Computed values

Task: estimate the optB88-vdW result for spinel ZnGa2O4 (remark: doubtful: it includes the strain energy of another functional's geometry).
Answer: formation energy -1.98 eV/atom

Task: estimate the DFT (LDA) result for W3MoS8 (Pmm2) (remark: doubtful).
Answer: electron effective mass 0.60 m_0

Q: What does HSEsol give for YSc2N3 (C2/c)?
A: The theoretical band gap E_g is 0.92 eV.

Q: What does PET-MAD-S 1.6 (machine-learned potential) give for TiTaSi2 (Pm)?
A: The softest optical mode frequency at q = 0 (negative if unstable) is -95.44 cm-1.

Task: estimate the DFT-PBEsol result for Ti3Ta2NbC6 (P3m1).
Answer: volume 10.5 Å³ per atom

Q: What does DFT-r2SCAN give for Ni3Si (Pm-3m) (+2% biaxial strain in the (001) plane) (remark: doubtful)?
A: The electronic DOS in a window of about ±0.2 eV centered on the Fermi energy is 0.463 states/eV per atom.

Task: estimate the HSE06@PBE result for Sb2AsPO10 (C2) (-2.25% strain along [001], no Poisson relaxation).
Answer: theoretical E_g^dir 4.053 eV

Q: What does vdW-DF-cx give for GeSi3C6 (R3m) (remark: doubtful)?
A: The electronic DOS in a window of about ±0.2 eV centered on the Fermi energy is 0.169 states/eV per atom.

Task: estimate the DFT-PBE result for W13Co7Ni6 (R-3m).
Answer: net magnetic moment μ 0.07 μB/atom

Task: estimate the WC result for SnPF (P-6m2).
Answer: volume 16.4 Å³ per atom

Q: What does DFT-PBEsol give for InSbPAs (Pmm2) (under biaxial strain of -1.5% in the (010) plane)?
A: The longest P bond length in the first coordination shell is 2.857 angstrom and the ε_⊥ (normal to the (010) plane) is 0.719 %.

Q: What does PET-OMat-S (machine-learned potential) give for In2MnTiTe4 (I-42m)?
A: The volume is 31.7 Å³ per atom.

Q: What does DFT-PBE give for EuBi2O4Br (P4/mmm) (under biaxial strain of +2.4% in the (001) plane)?
A: The ε_⊥ (normal to the (001) plane) is -1.685 %.

Q: What does DFT-PBEsol give for CuInPI (I212121) (+3% biaxial strain in the (100) plane, other dimensions held)?
A: The mean nearest-neighbour distance is 2.463 angstrom, the shortest center-to-vertex distance in the I coordination polyhedron is 2.838 angstrom and the longest I bond length in the first coordination shell is 3.058 angstrom.

Task: estimate the DFT-HSE06 result for wurtzite MgO (P63mc) (under biaxial strain of +1.5% in the (11-20) plane).
Answer: theoretical band gap E_g 5.06 eV
In the lab, unstrained MgO (rock-salt, Fm-3m) shows a band gap of 7.8 eV (approximate).

Task: estimate the DFT-PBEsol result for AgZn2GaS4 (Pmn21).
Answer: formation energy -0.66 eV/atom